Task: estimate the r2SCAN result for CaPb intermetallic in P4/mmm, No. 123.
Answer: lightness in the CIE L*a*b* color space 83, a* 2, CIE b* 27 and chroma (C*_ab) 28

Q: What does r2SCAN give for La8MgCo2 in C2/m?
A: The magnetization M is 0.07 μB/atom.

Task: estimate the r2SCAN+rVV10 result for thallium lanthanum scandium sulfide (Tl3La2ScS6) in C2/m, No. 12.
Answer: Sc NQCC (absolute value) 4.69 MHz and highest Sc NQR frequency 1.00 MHz

Q: What does r2SCAN give for Li3Ag3P2S8 in P1, No. 1?
A: The minimum P–S interatomic distance is 2.05 Å, the minimum Li–S interatomic distance is 2.40 Å and the minimum Ag–S interatomic distance is 2.50 Å.

Q: What does r2SCAN give for hafnium aluminum nitride (Hf4AlN2) in Cmcm, No. 63?
A: The incompressibility is 185 GPa.

Task: estimate the HSE06 result for barium phosphide (Ba5P8) in C2/m, No. 12.
Answer: calculated min. direct gap 1.68 eV and calculated band gap with SOC 1.46 eV

Q: What does r2SCAN give for NbNi2Ir intermetallic in Pmmn, No. 59?
A: The ω_p is 2.41 eV, the RMS Fermi velocity is 2.73 ×10⁵ m/s, the ρλ is 26.2 ×10⁻¹⁶ Ω m², the lowest Drude plasma frequency is 2.38 eV, the maximum plasma frequency is 2.42 eV and the electrical resistivity times electron mean free path (ρ·λ) for transport along the best axis is 26.0 ×10⁻¹⁶ Ω m².

Q: What does r2SCAN give for LaNiZnSn2 intermetallic in P4/nmm, No. 129?
A: The average interband ε₂ between 800 and 2500 nm is 27.